Calculated properties

formula  space group  case  functional  remark  result
Pt2Ni5  R-3m  Fe substituting for Ni (site 1 of 3), 20% Fe  DFT (PBEsol)  -  a-axis lattice constant 2.618 angstrom; unit cell dimension c 43.13 angstrom; average bond length at the dopant site (12 nearest neighbors) 2.584 angstrom; change in average atomic volume 1.074 %
TiMoCo (010)  Ima2  11.7-Å-thick slab  DFT (r2SCAN)  doubtful: it includes the strain energy of another functional's geometry  surface energy 2.81 J/m²